Calculated properties

## HfTi8C in R3m, no. 160
r²SCAN results
crystal density: 5.71 g/cm^3
cohesion energy: 5.32 eV atom⁻¹
DOS at EF: 0.83 per eV per atom

## TlLaTe4 in P4/nbm, no. 125
HSE results
calculated minimum direct band gap: 1.69 eV

## CaFe3O5 in Cmcm, no. 63
r²SCAN+U results
crystal density: 4.95 g/cm^3
energy relative to competing phases: -3 meV atom⁻¹

## LiCrP2S6 in P2/c
GGA-PBE results
crystal density: 2.24 g/cm^3
energy relative to competing phases: -22 meV atom⁻¹
cohesion energy: 3.68 eV atom⁻¹